Simulation summary

Cu$_2$HgGeTe$_2$SSe (Cm, #8) by LDA (remark: doubtful: it includes the strain energy of another functional's geometry) → energy of mixing ΔE$_{mix}$ (reference states: Cu$_2$HgGeS$_3$Se and Cu$_2$HgGeTe$_3$Se, both in space group Cm) 26.16 meV/atom